Crystal; Case; Method; Remark; Result
hydroxylated α-Al2O3(0001), with 15.3 bridging OH per nm²; "Al atom (in C4H10Al; bonded to 2 C, and to 2 O of the surface) of the adsorbed product of the step O-H* + AlEt3 → O-AlEt2* + C2H6, coverage 0.73 per nm²"; PBEsol ΔSCF on r²SCAN+rVV10 geometries; "its lab check passed, but had no case like this; the product may have lower forms"; Al 2p3/2 binding energy shift relative to the substrate peak -0.34 eV
amorphous InGaZnO4 with 6.9 OH per nm²; "F atom (in F6Mo; bonded to Mo, and to In of the surface; one of 2 alike) of reacted MoF6 (turned into F6MoO (with O from the slab, on In and Zn)), coverage 0.86 per nm²"; r²SCAN+rVV10; "one small patch, and a learned potential made the glass; the surface is metastable, as it has a lower form; other products may be lower"; "r(F-Mo) 2.07 Å; distance from adsorbate F to the bonded surface In atom 2.31 Å; height above the topmost non-hydrogen atom of the adsorbate-free surface -0.3 Å"
gas-phase reaction Ag(NMe2) → AgH + MeN=CH2; -; PBE0-D3(BJ); not checked against measurements; "molar enthalpy of reaction, Δ_rH_m, at 298 K 42.9 kJ mol⁻¹; entropy change of the reaction at 298 K and 1 bar 142 J/(mol K)"
cleavage of the Si–O bond by aqueous HF2⁻ in the Si(OH)F2-OSiH3 cluster model of SiO2; microsolvated by 3 extra waters, 1 mol/L etchant, associative route; r²SCAN-D4/SMD//B3LYP-D4; this method missed its lab check; "fourth transition-state free energy with respect to infinitely separated reactants (silicon–oxygen bond cleavage, 25 °C) 0.1 kJ mol⁻¹; relative free energy of the product complex (PC) at 25 °C, with the sum of the isolated reactants set to zero -21.8 kJ mol⁻¹"